[PBE+U] Cu₂NiF₄ (space group #74): largest on-site spin moment = 1.830 μ_B
[PBEsol] B3NP2 (space group Imm2), +2% biaxial strain in the (100) plane (remark: doubtful): electron effective mass = 0.36 m0